Simulation summary

HSE06 gives the orthorhombic intermetallic SrLa₅Ag₆ (100) surface [Cmmm] (8.0 Å thick film) a density of states within about 0.2 eV of the Fermi level of 0.789 states/eV per atom. HSE06 predicts that rhombohedral ordered Mg₀.₂Hg₀.₄Zn₀.₄Te [R3m] has a volume of 32 Å³/atom.